Simulation summary

Formula & Space group & Case & Functional & Surface energy [J/m²] \\
\hline
Y$_{2}$NiBC$_{2}$ & P4/nmm & (001) facet, spin-unpolarized & r2SCAN & 1.06 \\